Calculated properties

r2SCAN+rVV10 run on NbW₃Se₈ (space group P-6m2), +3% (0001) biaxial strain finished: strain normal to the (0001) plane = -1.204 %
DFT-PBEsol run on Ni7Si4 (space group P-6m2), +1.5% biaxial strain in the (0001) plane finished: strain normal to the (0001) plane = -0.841 %
DFT-PBEsol run on Ti₂PbC (space group P6₃/mmc), -1.5% (0001) biaxial strain finished: strain normal to the (0001) plane = 0.809 %
DFT-PBEsol run on beta-Si₃N₄ (space group P6₃/m), +2.4% (0001) biaxial strain finished: strain normal to the (0001) plane = -0.890 %
DFT-PBEsol run on Au₅Ag₆In₃ (space group P3m1), -0.75% (0001) biaxial strain finished: strain normal to the (0001) plane = 0.863 %
DFT-PBE run on In₄PAs₂Sb (space group R3m), -0.75% (0001) biaxial strain finished: strain normal to the (0001) plane = 0.424 %
DFT-PBEsol run on HfW₃Mo₂N₆ (space group P-3m1), +1% (0001) biaxial strain finished: strain normal to the (0001) plane = -0.599 %
DFT (LDA) run on SnGe₆Pb (space group P3m1), +1.5% (0001) biaxial strain finished: strain normal to the (0001) plane = -0.809 %
DFT-PBE run on Pd₂SeTe (space group P-6m2), +2% (0001) biaxial strain finished: strain normal to the (0001) plane = -1.934 %
DFT-PBE run on In₆AlAs₄Sb₃ (space group R3m), -2% (0001) biaxial strain finished: strain normal to the (0001) plane = 1.162 %
DFT-PBEsol run on 4H-Ge (space group P6₃/mmc), +1.5% (0001) biaxial strain finished: strain normal to the (0001) plane = -0.585 %
DFT-PBEsol run on Sc₂In₂Al₃N₇ (space group R3m), -1.5% (0001) biaxial strain finished: strain normal to the (0001) plane = 0.603 %
DFT-PBEsol run on MgZnSSe (space group P3m1), +2.4% biaxial strain in the (0001) plane finished: strain normal to the (0001) plane = -2.048 %
rev-vdW-DF2 run on WHfS2Te2 (space group P-6m2), -3% biaxial strain in the (0001) plane (remark: doubtful) finished: strain normal to the (0001) plane = 1.810 %
DFT-PBEsol run on In3GaP3As (space group R3m), -1% biaxial strain in the (0001) plane finished: strain normal to the (0001) plane = 0.582 %
DFT-r2SCAN run on Ga2Al3PSb4 (space group R3m), +1% biaxial strain in the (0001) plane finished: strain normal to the (0001) plane = -0.461 %